Simulation summary

Task: estimate the r²SCAN+rVV10//rev-vdW-DF2 result for the reaction IrCl(CO)3* → Ir(CO)3* + Cl* on Si-terminated IrSi(011) (axes b < a < c) precovered with 7.6 CH3 per nm² (lateral cell area: 1.57 nm²) (remark: the same calculation in rev-vdW-DF2 missed its lab check on clean surfaces' barriers; the saddle has no imaginary mode on a rigid slab; the surface itself rearranges; the layer rearranges into a higher form than its reference, and a lower one may exist).
Answer: energy of the transition state relative to the gas-phase reactant 0.08 eV

Q: What does r2SCAN give for an Y-for-Zr substitution in zirconium disilicide [Cmcm]?
A: The Bader charge of Y is 1.47 e, the magnetic moment of Y is 0 μB, the relaxation volume is 7.6 Å³ and the shortest Y-Si distance is 2.77 Å.